First-principles data

Compound & Symmetry & Case & Functional & Remark & Result \\
\hline
W3Rh & Pm-3m & - & LDA & - & electronic density of states near the Fermi level (within about 0.2 eV) 0.997 states/eV per atom; mean magnitude of the group velocity on the Fermi surface 5.819 10⁵ m/s \\
Ra$_{2}$ZnWO$_{6}$ & #225 & - & r²SCAN & - & CBM effective mass 1.44 m0 \\
ordered In$_{0.5}$Ga$_{0.5}$P$_{0.5}$Sb$_{0.5}$ & #31 & - & r²SCAN & without LO-TO splitting & highest optical phonon frequency at Γ 341 1/cm \\
BaCrO$_{3}$ & #221 & on the lattice of BaMoO3 & SCAN & - & net spin moment 0.4 μB per atom \\